Simulation summary

Q: What does rev-vdW-DF2 give for the C2/CoAl(110) adsorption system (Al/Co-terminated, 14.3 Al/nm² preadsorbed) (0.91 nm² of surface per periodic cell) (remark: this method missed its lab check on clean surfaces; an adsorbed state may be short-lived)?
A: The formation energy ΔE<sub>f</sub> with respect to gaseous CH<sub>4</sub> and H<sub>2</sub> is 3.80 eV.

Task: estimate the RPBE//rev-vdW-DF2 result for CH<sub>2</sub>CH<sub>2</sub>I on the (111) surface of iridium precovered with 4.8 iodine atoms per nm² (1.03 nm² of surface per periodic cell) (remark: the same calculation in rev-vdW-DF2 missed its lab check on clean surfaces).
Answer: formation energy (gas-phase references: CH<sub>4</sub>, HI, H<sub>2</sub>) 2.88 eV and change in adsorption energy relative to the clean surface (positive = weaker binding) 1.09 eV

Task: estimate the r²SCAN+rVV10//rev-vdW-DF2 result for HCO on ruthenium(10-15) with a chd precoverage of 1.2 per nm² (1.69 nm² cell, chd: 1,3-cyclohexadiene) (remark: the same calculation in rev-vdW-DF2 missed its lab check on clean surfaces).
Answer: formation energy (gas-phase references: CH<sub>4</sub>, H<sub>2</sub>O, H<sub>2</sub>) 0.90 eV

Q: What does r2SCAN meta-GGA give for interstitial O near the interface of amorphous HfO2 on amorphous Al2O3 (1.8 Å into the amorphous HfO2 from interface 1, bonded to 2 Al + 1 O at charge +2, bonded to 4 Al at charge -2, Fermi level at the VBM of amorphous HfO2, against O2 molecules) (remark: one site in one model; the defect moves or rebonds away from this site; not checked against measurements)?
A: The defect formation energy in charge state 0 is 0.75 eV.

Q: What does rev-vdW-DF2 give for CNH2 adsorbed on Al-terminated NiAl(100) (remark: this method missed its lab check)?
A: The formation energy (gas-phase references: CH<sub>4</sub>, NH<sub>3</sub>, H<sub>2</sub>) is 1.34 eV.

Task: estimate the HSE06 hybrid DFT result for interstitial H near the Al<sub>2</sub>O<sub>3</sub>–InAs(001) interface (In-terminated InAs) (2.0 Å into the InAs from interface 2, the lower cation-terminated (001) face of InAs against Al2O3, bonded to 1 As at charge +1, bonded to 1 In at charge -1, Fermi level at the VBM of InAs, against H2 molecules) (remark: one site in one model; not checked against measurements).
Answer: defect formation energy in charge state 0 0.94 eV and defect formation energy in charge state -1 1.40 eV

Task: estimate the r²SCAN+rVV10//rev-vdW-DF2 result for Hf(HCl)(NH2)Cp2Cl adsorbed on Hf/N-terminated HfN(100) (remark: the same calculation in rev-vdW-DF2 missed its lab check; an adsorbate's ring lies on the surface, and has nearly left its metal; some starts fell apart, so it may be short-lived).
Answer: formation energy with Hf(s), CH<sub>4</sub>(g), HCl(g), NH<sub>3</sub>(g) and H<sub>2</sub>(g) as reference species 4.99 eV

Q: What does rev-vdW-DF2 give for SiH3SiH2 adsorbed on Si-terminated IrSi(011) (axes b < a < c) precovered with 4.4 PF3 per nm² (1.57 nm² of surface per periodic cell) (remark: this method missed its lab check on clean surfaces; the surface itself rearranges; a bond is so stretched that an adsorbate may be little more than its pieces)?
A: The formation energy ΔE<sub>f</sub> with respect to gaseous SiH<sub>4</sub> and H<sub>2</sub> is -0.49 eV.

Q: What does optB88-vdW//rev-vdW-DF2 give for cyclo[CCHCHCHCHCH] adsorbed on Si/Ti-terminated C54-TiSi2(131) (axes a < b < c) (remark: the same calculation in rev-vdW-DF2 missed its lab check)?
A: The formation energy ΔE<sub>f</sub> with respect to gaseous CH<sub>4</sub> and H<sub>2</sub> is 5.23 eV.

Q: What does rev-vdW-DF2 give for CH2CH2I adsorbed on Rh(111) precovered with 3.0 PF3 per nm² (1.01 nm² cell) (remark: this method missed its lab check on clean surfaces; an adsorbed state may be short-lived)?
A: The formation energy (gas-phase references: CH<sub>4</sub>, HI, H<sub>2</sub>) is 0.67 eV.

Task: estimate the r²SCAN+rVV10//rev-vdW-DF2 result for adsorbed C atom on the Si-terminated (10-12) surface of TaSi<sub>2</sub> carrying 15.7 preadsorbed Si per nm² (1.53 nm² of surface per periodic cell) (remark: the same calculation in rev-vdW-DF2 missed its lab check on clean surfaces; the surface itself rearranges; the layer rearranges into a lower form than its reference; an adsorbed state may be short-lived; the layer has a lower arrangement that the search missed; the layer is metastable).
Answer: formation energy ΔE<sub>f</sub> with respect to gaseous CH<sub>4</sub> and H<sub>2</sub> 1.95 eV

Q: What does r2SCAN meta-GGA give for interstitial O near the interface of SiO<sub>2</sub> with the ±c faces of 4H-SiC (0.3 Å into the 4H-SiC from interface 1, the Si face, (0001), of 4H-SiC against SiO2, bonded to 1 C + 1 Si at charge 0, bonded to 4 Si at charge -2, Fermi level at the VBM of 4H-SiC, against O2 molecules) (remark: one site in one model; its depth differs with its charge; not checked against measurements)?
A: The defect formation energy in charge state -1 is 4.68 eV and the defect formation energy in charge state -2 is 5.46 eV.